Calculated properties

formula, space group, case, method, calculated electronic band gap [eV]
Ga2MgO4, "Pnma, No. 62", [100]–[010] shear strain: +1.12%, HSE06, 4.83
PtCoFe2La2B4, "C222, No. 21", -0.75% axial strain in the [001] direction, HSE06, 0.00